gas-phase dissociative electron attachment e⁻ + GaHMe → GaH + CH3⁻ by B2GP-PLYP-D3(BJ)//ωB97X-D3(BJ) (remark: not checked against measurements) => thermochemical threshold energy at 0 K 1.51 eV
gas-phase dissociative electron attachment e⁻ + MoCl4(NMe2) → MoCl4 + NMe2⁻ by ωB97M-V//ωB97X-D3(BJ) (remark: not checked against measurements) => thermochemical threshold energy at 0 K 1.17 eV
the gas-phase dissociative electron attachment e⁻ + HfCl3(O2CH) → HfCl2(O2CH)⁻ + Cl by r2SCAN-D4//ωB97X-D3(BJ) (remark: not checked against measurements) => thermochemical threshold energy at 0 K 4.20 eV
gas-phase dissociative electron attachment e⁻ + HfCp2(OH)2 → HfCp2(OH)⁻ + OH by ωB97M-V//ωB97X-D3(BJ) (remark: not checked against measurements) => thermochemical threshold energy at 0 K 4.90 eV
electron-attachment-induced fragmentation of vapor-phase SiCl2I into SiCl2⁻ and neutral I by B2GP-PLYP-D3(BJ)//ωB97X-D3(BJ) (remark: not checked against measurements) => thermochemical threshold energy at 0 K 0.28 eV
gas-phase dissociative ionization e⁻ + SiH2(OEt) → SiH(OEt) + H⁺ + 2 e⁻ by ωB97M-V//ωB97X-D3(BJ) (remark: not checked against measurements) => thermochemical threshold energy at 0 K 15.62 eV
the gas-phase dissociative electron attachment e⁻ + NbFCl4 → NbCl4⁻ + F by r2SCAN-D4//ωB97X-D3(BJ) (remark: not checked against measurements) => thermochemical threshold energy at 0 K 2.34 eV
the gas-phase dissociative ionization e⁻ + ClF2 → ClF⁺ + F + 2 e⁻ by r2SCAN-D4//ωB97X-D3(BJ) (remark: not checked against measurements) => thermochemical threshold energy at 0 K 13.69 eV
gas-phase dissociative ionization e⁻ + IrCp(C2Me2)(CO) → IrCp(C2Me2)⁺ + CO + 2 e⁻, C2Me2: 2-butyne by r2SCAN-D4//ωB97X-D3(BJ) (remark: not checked against measurements) => thermochemical threshold energy at 0 K 8.41 eV
CCl + O⁺ + 2e⁻ channel in the electron ionization of gas-phase ClCO by B2GP-PLYP-D3(BJ)//ωB97X-D3(BJ) (remark: not checked against measurements) => thermochemical threshold energy at 0 K 20.87 eV
the gas-phase dissociative ionization e⁻ + WO2H(OiPr) → WO2(OiPr) + H⁺ + 2 e⁻ by B2GP-PLYP-D3(BJ)//ωB97X-D3(BJ) (remark: not checked against measurements) => thermochemical threshold energy at 0 K 17.03 eV
dissociative ionization of gas-phase CoCl2(OH) by electron impact to give CoCl(OH)⁺ + Cl + 2e⁻ by ωB97M-V//ωB97X-D3(BJ) (remark: not checked against measurements) => thermochemical threshold energy at 0 K 12.01 eV
gas-phase dissociative electron attachment e⁻ + AlH2(nBu) → AlH2⁻ + nBu by r2SCAN-D4//ωB97X-D3(BJ) (remark: not checked against measurements) => thermochemical threshold energy at 0 K 2.10 eV
the gas-phase dissociative electron attachment e⁻ + RuOCl → RuCl⁻ + O by CCSD(T)//ωB97X-D3(BJ) (remark: not checked against measurements; some of this molecule's thresholds have a large triples correction; a ground state's spin is unsure) => thermochemical threshold energy at 0 K 3.24 eV
gas-phase ion-pair formation e⁻ + Y(OMe)3 → Y(OMe)2⁺ + OCH3⁻ + e⁻ by r2SCAN-D4//ωB97X-D3(BJ) (remark: not checked against measurements) => thermochemical threshold energy at 0 K 8.52 eV
the gas-phase dissociative ionization e⁻ + BH2Ph → BH2 + Ph⁺ + 2 e⁻ by B2GP-PLYP-D3(BJ)//ωB97X-D3(BJ) (remark: not checked against measurements) => thermochemical threshold energy at 0 K 13.29 eV
electron-impact fragmentation of CFI3 gas into the cation CFI2⁺ and the atomic anion I⁻ by ωB97M-V//ωB97X-D3(BJ) (remark: not checked against measurements) => thermochemical threshold energy at 0 K 6.50 eV
SiH2Br + I⁺ + 2e⁻ channel in the electron ionization of gas-phase SiH2BrI by r2SCAN-D4//ωB97X-D3(BJ) (remark: not checked against measurements) => thermochemical threshold energy at 0 K 13.41 eV
gas-phase dissociative electron attachment e⁻ + HfCl2(OMe) → HfCl(OMe)⁻ + Cl by ωB97M-V//ωB97X-D3(BJ) (remark: not checked against measurements) => thermochemical threshold energy at 0 K 4.36 eV
the gas-phase dissociative electron attachment e⁻ + Ti(NMe2)(OH)2 → Ti(OH)2 + NMe2⁻ by PBE0-D3(BJ)//ωB97X-D3(BJ) (remark: not checked against measurements) => thermochemical threshold energy at 0 K 3.03 eV
the gas-phase dissociative electron attachment e⁻ + Ni(NMe2) → Ni + NMe2⁻ by PBE0-D3(BJ)//ωB97X-D3(BJ) (remark: not checked against measurements; the double hybrid and the other functionals disagree) => thermochemical threshold energy at 0 K 1.68 eV
the gas-phase ion-pair formation e⁻ + GaMe2(OMe) → GaMe(OMe)⁺ + CH3⁻ + e⁻ by r2SCAN-D4//ωB97X-D3(BJ) (remark: not checked against measurements) => thermochemical threshold energy at 0 K 9.74 eV
gas-phase dissociative electron attachment e⁻ + Ir(thd) → Ir + thd⁻, thd: 2,2,6,6-tetramethyl-3,5-heptanedionato by r2SCAN-D4//ωB97X-D3(BJ) (remark: not checked against measurements; includes a large, rough spin-orbit shift) => thermochemical threshold energy at 0 K 0.72 eV
the gas-phase ion-pair formation e⁻ + ZnCl2(PMe3) → ZnCl(PMe3)⁺ + Cl⁻ + e⁻ by r2SCAN-D4//ωB97X-D3(BJ) (remark: not checked against measurements) => thermochemical threshold energy at 0 K 6.41 eV
production of SiH3⁻ plus LaCl2 by dissociative attachment of a free electron to vapor-phase La(SiH3)Cl2 by PBE0-D3(BJ)//ωB97X-D3(BJ) (remark: not checked against measurements) => thermochemical threshold energy at 0 K 1.00 eV
gas-phase dissociative ionization e⁻ + ZnEt(OH) → Zn(OH) + C2H5⁺ + 2 e⁻ by CCSD(T)//ωB97X-D3(BJ) (remark: not checked against measurements) => thermochemical threshold energy at 0 K 11.21 eV
gas-phase ion-pair formation e⁻ + IrCp(CO)(py) → IrCp(py)⁻ (rearranged) + CO⁺ + e⁻, py: pyridine by B2GP-PLYP-D3(BJ)//ωB97X-D3(BJ) (remark: not checked against measurements) => thermochemical threshold energy at 0 K 15.36 eV
gas-phase ion-pair formation e⁻ + ZnMe(Me-amd) → Zn(Me-amd)⁺ + CH3⁻ + e⁻, Me-amd: N,N'-dimethylacetamidinato by ωB97M-V//ωB97X-D3(BJ) (remark: not checked against measurements) => thermochemical threshold energy at 0 K 9.67 eV
gas-phase dissociative ionization e⁻ + SnMe3Et → SnMe3⁺ + C2H5 + 2 e⁻ by r2SCAN-D4//ωB97X-D3(BJ) (remark: not checked against measurements) => thermochemical threshold energy at 0 K 8.88 eV
gas-phase dissociative ionization e⁻ + Zr(SiH3)(OMe)3 → Zr(SiH3)(OMe)2⁺ + OCH3 + 2 e⁻ by r2SCAN-D4//ωB97X-D3(BJ) (remark: not checked against measurements) => thermochemical threshold energy at 0 K 10.98 eV
gas-phase dissociative electron attachment e⁻ + Rh(EtCp)(C2H4)2 → Rh(EtCp)(C2H4)⁻ + C2H4 by r2SCAN-D4//ωB97X-D3(BJ) (remark: not checked against measurements) => thermochemical threshold energy at 0 K 0.79 eV
gas-phase dissociative electron attachment e⁻ + GeMe2Cl → GeMeCl + CH3⁻ by ωB97M-V//ωB97X-D3(BJ) (remark: not checked against measurements) => thermochemical threshold energy at 0 K 1.61 eV